Simulation summary

Task: estimate the HSE06 result for Ce₃NdPm₂N₆ (space group C2/m) (remark: 4f moments left out).
Answer: maximum absolute site-projected moment within Ce spheres 0.77 μ_B

Task: estimate the r²SCAN result for NbS (space group Pnma) (remark: metallic, and in good metals electrons carry most of the heat).
Answer: K/μ 1.65, longitudinal speed of sound 6.04 km s⁻¹, transverse elastic wave velocity vt 3.50 km s⁻¹, average sound velocity 3.88 km s⁻¹, Debye temperature θD 458 K and minimum lattice thermal conductivity 1.1 W/(m K)

Task: estimate the r²SCAN result for La₆ScMg₅ (space group Cmmm).
Answer: DOS(EF) 1.03 per eV per atom

Q: What does r2SCAN+U give for trigonal Fe₃B₇O₁₃F boracite?
A: The hole eff. mass (c direction) is 48 m_e.

Task: estimate the r2SCAN+rVV10 result for AgGe₃Te₄ (space group Pm).
Answer: ΔEf -0.04 eV atom⁻¹

Q: What does r2SCAN+SOC give for NaYO₂ (space group C2/c)?
A: The valence-band spin splitting Δv is 0.00 meV, the linear-in-k valence-band spin-splitting parameter is 0.00 eV Å, the SOC-induced conduction-band spin splitting is 0.00 meV and the conduction band spin splitting parameter αc is 0.00 eV Å.

Task: estimate the HSE06 result for perovskite SrIrO3 (space group Pnma).
Answer: effective hole mass 2.2 m_e, smallest principal hole effective mass 1.9 m_e, maximum hole effective mass over all directions 2.4 m_e, hole DOS mass mdh 2.2 m_e and valence-band effective DOS at 300 K 8.3e+19 cm^-3

Task: estimate the r²SCAN result for WCr2Pt8 (space group Immm).
Answer: magnetic moment per atom 0.00 μB/atom

Q: What does r2SCAN+rVV10 give for K₈P₂Po (space group Immm)?
A: The average electron effective mass is 0.22 m_e.

Task: estimate the r2SCAN+rVV10 result for Tl2HgSn3Cl8 (space group R3m).
Answer: average Bader volume of Tl 38.5 Å3, average Bader volume of Hg 52.1 Å3, average Bader volume of Sn 22.5 Å3 and average Bader volume of Cl 34.2 Å3

Task: estimate the r²SCAN result for SrLaIn₄ (space group Imm2).
Answer: DOS(EF) 0.55 per eV per atom

Task: estimate the HSE06 result for Bi₂Cu₂HfO₄S₂ (space group I4/mmm).
Answer: calculated lowest direct bandgap 1.76 eV, calculated band gap including spin-orbit coupling 1.03 eV and calculated SOC-corrected minimum direct gap 1.35 eV